compound; system; functional; remark; result
amorphous SiO2 surface with an OH density of 4.1 nm⁻²; "reaction O-[C4H12NSi]* + Ti(NMe2)4 → O-Ti(NMe2)3* + [C4H12NSi]NMe2 (Ti(NMe2)4 = tetrakis(dimethylamido)titanium) at a full inhibitor layer of bis(dimethylamino)dimethylsilane (bound by SiMe2(NMe2)2 + H* → SiC4H12N* + C2H7N; 2.1 per nm²), 1.45 nm² cell, gas at 10 Pa"; transition-state theory on HSE06-D3(BJ)//r²SCAN+rVV10; "not checked against measurements; an unconfirmed saddle; one patch of a glass that a learned potential made; the slab has a lower form; with estimated vibrations"; "log10 of the site-normalised net rate (s⁻¹) at 150 °C, parallel reactions not considered -25.1; log10 of the site-normalised net rate (s⁻¹) at 250 °C, parallel reactions not considered -21.1; log10 of the site-normalised net rate (s⁻¹) at 350 °C, parallel reactions not considered -18.2"
tetragonal (P42/nmc) HfO2 with Al on 12.5% of the cation sites and compensating vacancies on 3.12% of the O sites; clamped to the polar phase's (111) plane at 0% biaxial strain, in its own lowest orientation, one quasi-random Hf28Al4O62 cell; r²SCAN+rVV10; the tetragonal cell is distorted, and is tetragonal only on average; "effective CN of Al 4.4; average length of bonds to Al 1.820 angstrom; effective CN of Hf 6.5; average length of bonds to Hf 2.127 angstrom; effective CN of O 3.1; average length of bonds to O 2.079 angstrom"